Computed values

DFT-r2SCAN predicts that the (100) surface of Co4Ni5 (I4/mmm) (14.7 Å film) has a magnetic moment of 1.23 μB per atom.
vdW-DF predicts that the (001) surface of HfVO4 (P21/c) (9.7 Å film) has a magnetic moment of 0.17 μB per atom.
PBEsol+SOC predicts that the (010) surface plane of MnAl2 intermetallic (Fddd) (3.9 Å slab) has a magnetic moment of 0.92 μB per atom.
BEEF-vdW gives TiCo3Al2 (Cmmm) a magnetic moment of 0.18 μB per atom.